DFT results

compound	symmetry	functional	remark	mixing enthalpy with respect to F4̄3m ZrNi₄Ga and F4̄3m ZrCu₄Ga [meV per atom]
ZrCu3NiGa	R3m	WC	doubtful: it includes the strain energy of another functional's geometry	-40.65
ZrCuNi₃Ga intermetallic	#160	LDA	doubtful: it includes the strain energy of another functional's geometry	-5.413